{"formula": "HfPt4Se9Te", "sg": "P3m1", "case": "neutral V_Se center (site 1 of 9), 45-atom cell, from the pure elements", "xc": "HSE06+D3(BJ)", "remark": "doubtful: it includes the strain energy of another functional's geometry", "defect formation energy [eV]": 2.55}
{"formula": "Rh2PdAl3", "sg": "P4/mmm", "case": "Ni_Pd center, 1 in 4", "xc": "PBEsol", "substitutional energy [eV]": 0.56}
{"formula": "MnCo", "sg": "Pmma", "xc": "CHGNet 0.3.0 (machine-learned potential)", "mean atomic volume [Å³ per atom]": 10.7}
{"formula": "alpha-GeSe", "case": "Mn_Ge center, 1 in 16", "xc": "PBEsol+DMFT", "maximum long-time d-shell magnetic moment in the paramagnetic phase [Bohr magnetons]": 4.791, "maximum short-time (τ = 0) d-shell moment [Bohr magnetons]": 4.814}
{"formula": "CaPd4P2(001) slab", "sg": "P4_2/mnm", "case": "3.7 Å film", "xc": "rev-vdW-DF2", "electron work function [eV]": 4.16}
{"formula": "TaPd2", "sg": "Immm", "case": "Co substituting for Pd, 1 in 18", "xc": "r2SCAN", "density of states within about 0.4 eV of the Fermi energy [states/eV per atom]": 0.579}
{"formula": "CdZn2STe2", "sg": "I-4m2", "case": "(100) surface, 6.3 Å film", "xc": "r2SCAN", "electron affinity [eV]": 3.87}
{"formula": "Nb4Ir4Ga2BiSb", "sg": "I-4", "xc": "r2SCAN+rVV10", "formation energy from the elements [eV/atom]": -0.56}
{"formula": "ScGa3Al2N6", "sg": "R3", "case": "neutral V_Al center (site 1 of 2), 48-atom cell, from the pure elements", "xc": "PBEsol", "defect formation energy [eV]": 9.39}
{"formula": "YCuSi", "sg": "P4/nmm", "case": "neutral V_Cu center, 24-atom cell, from the pure elements", "xc": "r2SCAN+SOC", "defect formation energy [eV]": 0.96}
{"formula": "W2TiMoTe8", "sg": "P-6m2", "case": "neutral Mo-on-Te antisite (site 2 of 4), 36-atom cell", "xc": "r2SCAN-L", "density of states within about 0.4 eV of the Fermi energy [states/eV per atom]": 0.317}
{"formula": "GaPbIO6", "sg": "P312", "xc": "MACE-MPA-0 (machine-learned potential)", "remark": "without LO-TO splitting", "ω_max(Γ) [cm⁻¹]": 646}
{"formula": "LaFeSn3(100) slab", "sg": "I4mm", "case": "9.3 Å film", "xc": "HSE06", "density of states within about 0.2 eV of the Fermi energy [states/eV per atom]": 0.335, "spin polarisation near the Fermi level [%]": -14.41, "largest single-site spin moment (m_max) [Bohr magnetons]": 2.930}
{"formula": "La8Zn(110) slab", "sg": "I4/mmm", "case": "15.1 Å film", "xc": "HSE06", "calculated E_gap [eV]": 0.00}
{"formula": "MnNiSe3", "sg": "R-3", "case": "(10-11) surface, 10.1 Å film", "xc": "PBEsol", "surface energy σ [J m⁻²]": 0.74}
{"formula": "Cs2Tl3Br5", "sg": "C2/m", "xc": "optB88-vdW", "remark": "doubtful: it includes the strain energy of another functional's geometry", "formation energy from the elements [eV/atom]": -1.58}